First-principles data

regular O atom (as a self-trapping site) near the interface of amorphous Al2O3 on amorphous InGaZn4O7, 3.0 Å from interface 1 in a-Al2O3, coordinated by 2 Al by r2SCAN (remark: one site in one model; shallow levels aren't counted) -> lowest-formation-energy charge state across the whole amorphous InGaZn4O7 band gap 0.00 e
Ge on Zn's site near the interface of amorphous HfO2 on amorphous InGaZn4O7, 1.7 Å into the amorphous InGaZn4O7 from interface 1 by r2SCAN (remark: one site in one model; shallow levels aren't counted) -> lowest-formation-energy charge state across the whole amorphous InGaZn4O7 band gap 2 e